Calculated properties

laitakarite (Bi4Se3) [R-3m], ε_[1-100] = -4.5%, uniaxial
functional: r2SCAN+D3(BJ)-ATM
energy relative to the unstrained cell: 8.554 meV/atom
uniaxial stress, positive in tension: -1.986 GPa